tetragonal SrPbS2 in #123
functional: r2SCAN+rVV10
formation enthalpy: -1.6 eV/atom

triclinic CdSn23O36 in #1
functional: rev-vdW-DF2
formation enthalpy: -1.6 eV/atom

Zn2Ta2NF11 in Cmmm
functional: hybrid DFT (HSE06)
formation enthalpy: -2.8 eV/atom

monoclinic KS9 in #15
functional: r2SCAN+rVV10
formation enthalpy: -0.2 eV/atom

orthorhombic Be3MoN4 in #31
functional: r2SCANh
formation enthalpy: -0.9 eV/atom

Nd2Ni2S in R-3m
functional: DFT (r2SCAN)
formation enthalpy: -1.1 eV/atom

monoclinic Zn2PtO4 in #8
functional: DFT (r2SCAN)
formation enthalpy: -1.2 eV/atom

monoclinic Zr2CuZn2Al in #12
functional: DFT-PBEsol
formation enthalpy: -0.4 eV/atom

rhombohedral TiSi2N4 in #148
functional: hybrid DFT (HSE06)
formation enthalpy: -1.2 eV/atom

monoclinic LiSi6N4 in #9
functional: DFT (r2SCAN)
formation enthalpy: -0.9 eV/atom

TiWCo2Ge2 in I-42d
functional: DFT (r2SCAN)
formation enthalpy: -0.4 eV/atom

triclinic CaAsOF5 in #1
functional: DFT (r2SCAN)
formation enthalpy: -2.8 eV/atom

BaAcSiO3N in Pnma
functional: SCAN
formation enthalpy: -2.9 eV/atom

monoclinic K3TbBr6 in #14
functional: r2SCAN+rVV10
formation enthalpy: -2.1 eV/atom

alpha-HfNI
functional: HSEsol
formation enthalpy: -1.6 eV/atom

triclinic Ca4(CN2)N2 in #2
functional: hybrid DFT (HSE06)
formation enthalpy: -0.8 eV/atom